{"compound": "NiTiN2", "space_group": "I41/amd", "method": "r2SCAN", "computed lowest direct bandgap [eV]": 1.07}